Simulation summary

| Crystal | Symmetry | Case | Method | Remark | Result |
|---|---|---|---|---|---|
| oxygen vacancy with incorporated hydrogen near the interface between amorphous HfO2 and the amorphous Al2O3 beneath it | - | z = 0.9 Å into amorphous HfO2, with z = 0 at interface 1 | r2SCAN | one site in one model; a metastable level in HSE06; the glass itself may hold the carrier; the passivant doesn't stay bonded at the defect; includes a wider rearrangement of the stack; the same calculation in HSE06 missed its lab check | transition level above valence band of amorphous HfO2 (+3/+2) 4.18 eV; transition level above valence band of amorphous HfO2 (+2/+1) 0.52 eV |
| Re(0001) (clean surface) | - | ordered monolayer of the thiol C8H18S (R-SH → RS* + ½ H2, R = octyl), coverage 4.36 molecules nm⁻², 2 per surface cell | r2SCAN+rVV10 on rev-vdW-DF2 geometries | this kind of calculation missed its lab check; such changes were mostly too negative | change in work function on coating -1.97 eV |
| rutile tin(IV) oxide | - | titanium on the tin site, N↑ − N↓ equivalent to 1 μB at q = +1 and 0 μB at q = 0 | DD-r2SCAN | such values missed their lab check | effective phonon energy (charge +1, along the +1/0 configuration coordinate) 30 meV; relaxation energy (charge 0, from the geometry of charge +1) 1.38 eV; Huang Rhys factor (charge 0, from the geometry of charge +1) 38; effective phonon energy (charge 0, along the +1/0 configuration coordinate) 32 meV; emission width at 0 K (electron capture at charge +1) 0.54 eV |
| scandium-doped P6₃mc GaN with 1.39% substitution on the gallium sublattice (6.1×10²⁰ dopant atoms/cm³) | - | periodic charge-neutral doping, pristine r2SCAN lattice constants, SOC not included | r2SCAN | the same calculation in HSE06 missed its lab check | theoretical change in the band gap on doping (between the host-like band edges) 0.058 eV |
| organosilicate glass (SiCOH) with one methyl group to three Si (modelled as Si30C10O55H30) | - | reaction Si-CH3 + HBr → Si-Br + CH4 of one molecule with one Si-CH3 bond, at one 1.83 Å bond picked as typical, with the attacked Si bonded to 3 O and 1 C, and the leaving C to 3 H and 1 Si at angles of 110°, 111° and 111° to the bond, in the product | r2SCAN+rVV10 | the glass is a bond-switching model | Bader charge of the attacked Si 3.14 e; Bader charge of the molecule's Br -0.71 e |
| zinc-blende indium monophosphide | F-43m | rhodium on the indium site, N↑ − N↓ equivalent to 1 μB at q = +1 and 2 μB at q = 0 | r2SCAN | the spin is unsure; such values missed their lab check | relaxation energy (charge +1, from the geometry of charge 0) 0.13 eV; Huang Rhys factor (charge +1, from the geometry of charge 0) 9.0; effective phonon energy (charge +1, along the +1/0 configuration coordinate) 13 meV; relaxation energy (charge 0, from the geometry of charge +1) 0.14 eV; Huang Rhys factor (charge 0, from the geometry of charge +1) 9.3; effective phonon energy (charge 0, along the +1/0 configuration coordinate) 14 meV |
| c-elemental silicon | - | complex of platinum at a substitutional site and tellurium at a substitutional site, N↑ − N↓ equivalent to 0 μB at q = +2 and 1 μB at q = +1 | HSE06 | such barriers missed their lab check, and real ones can be far lower | Marcus capture barrier (electron capture at charge +2) 1.03 eV; classical capture barrier from the configuration-coordinate curves (hole capture at charge +1) 0.02 eV; Marcus capture barrier (hole capture at charge +1) 0.02 eV |
| amorphous phase of In-Ga-Zn-O with 2:1:2 cation stoichiometry | - | Ga atom (bonded to 4 O; 3.88 Å from the defect) at interstitial H (charge +1; as a hydroxyl; nearest metals Zn at 2.5 Å, In at 2.7 Å, Zn at 2.7 Å, In at 2.8 Å and In at 3.5 Å) | r2SCAN | such values missed their lab check; a learned potential made the glass; includes a lasting rearrangement of the glass | quadrupole coupling C_Q of ⁷¹Ga -12.0 MHz; field-gradient asymmetry η 0.59 |